First-principles data

We ran PBEsol on La1 O8 Sc1 Ta2 [Cm] and found that its hole effective mass (harmonic mean over directions) is 4.164 m_0. We ran PET-OMAD-S+D3(BJ) (machine-learned potential) on Al3 As1 P2 [P3m1] (uniaxial strain ∥ [0001]: +1%) and found that its mean atomic volume is 21 Å3/atom.